crystal  space group  case  theory  remark  result
W-Cr compound W7Cr6  R-3m  (10-11) surface, 8.2 Å thick film  r2SCAN  -  density of states N(E) averaged over approximately E_F ± 0.2 eV 0.983 states/eV per atom
barium calcium titanium hydride (BaCa2Ti2H14)  I4/mmm  point defect V_H^× (4-fold site), 38 atoms/cell  PBEsol  -  total spin magnetic moment of the cell 1 μ_B; maximum spin magnetic moment on a single atom 0.225 μ_B
TiPdNi4  F-43m  In substituting for Pd, 1 in 4  MACE-MPA-0 (machine-learned potential)  -  ΔE_sub -0.12 eV
B2 PdCu  Pm-3m  point defect Bi_Pd, 1-in-16 replacement  HSE06  doubtful  density of states N(E) averaged over approximately E_F ± 0.4 eV 0.201 states/eV per atom
Sc-Rh-Ga compound Sc5Rh6Ga  Immm  point defect V_Sc^× (site 2 of 3), 24 atoms/cell  PBEsol  -  density of states N(E) averaged over approximately E_F ± 0.4 eV 0.337 states/eV per atom
Ba3Mg3CdAu4  Cm  -  SevenNet-0 (machine-learned potential)  -  formation energy -0.60 eV atom⁻¹
A15 Nb3Au  -  point defect Ir_Nb, 1-in-24 replacement  r2SCAN  -  ΔE_sub -0.66 eV
wolframite-type ScNbO4  P2/c  point defect Ga_Nb, 1-in-4 replacement  r2SCAN  -  total spin magnetic moment of the cell 2.001 μ_B; maximum spin magnetic moment on a single atom 0.674 μ_B
scandium palladium arsenide (ScPd5As)  P4/mmm  point defect Ga_As, 1-in-4 replacement  r2SCAN-L  -  density of states N(E) averaged over approximately E_F ± 0.4 eV 0.212 states/eV per atom
TiGeN2O  Cc  (010) surface, 6.0 Å thick film  AM05  -  calculated band gap E_g 1.96 eV
InBiTe2  R-3m  -  r2SCAN  -  formation energy -0.29 eV atom⁻¹
In2Te  C2/m  (001) surface, 18.5 Å film  PBEsol  -  workfunction 4.26 eV
TiMoSiC3  P3m1  point defect B_C (site 1 of 6), 1-in-18 replacement  PBEsol+DMFT  -  largest paramagnetic-state d-shell local moment at long times 0.081 μ_B; maximum short-time (τ = 0) d-shell moment 1.743 μ_B
YRu2GeSi  -  film, in (100) orientation,, thickness of about 8 Å, with substitution of the outermost Ru by Fe  HSE06  -  maximum spin magnetic moment on a single atom 2.925 μ_B
Ga2SnBi2  I4/mmm  -  MACE-MPA-0 (machine-learned potential)  without LO-TO splitting  top zone-centre optical mode 134 cm⁻¹
titanium aluminum chloride (TiAlCl6)  R-3  -  PBEsol  -  magnetization M 0.12 Bohr magnetons per atom
YMnC2  P63/mmc  (11-20) surface, 8.4 Å film  r2SCAN  doubtful: it includes the strain energy of another functional's geometry  surface energy γ 1.99 J/m^2
Pt-Ag compound Pt3Ag2  I4/mmm  (101) surface, 8.3 Å thick film  HSE06  doubtful: it includes the strain energy of another functional's geometry  surface energy γ 1.40 J/m^2
Mg-Tl compound Mg2Tl  P-62m  (10-10) surface, 14.1 Å thick film  HSEsol  doubtful  density of states N(E) averaged over approximately E_F ± 0.2 eV 0.264 states/eV per atom
Ca-Pd-Ag compound Ca2Pd2Ag  Immm  (100) surface, 6.7 Å thick film  HSE12s+SOC  doubtful: it includes the strain energy of another functional's geometry  surface energy γ 0.90 J/m^2
In4GaP4Sb  Imm2  -  r2SCAN  -  isotropic aggregate V_S 2.595 km s⁻¹; Θ_D (elastic) 289.6 K
Mn-Fe-Ni compound MnFe2Ni  R-3m  (11-20) surface, 6.1 Å thick film  r2SCAN  doubtful  workfunction 3.89 eV
Zn3In2Ge3N8  Cmm2  O substituting for N (next to 1 In and 3 Zn), 1 in 16  mBEEF  -  density of states N(E) averaged over approximately E_F ± 0.4 eV 0.079 states/eV per atom
Ta-Nb-W compound Ta3NbW5  Imm2  -  HSE06  -  cell volume per atom 16.6 Å³ per atom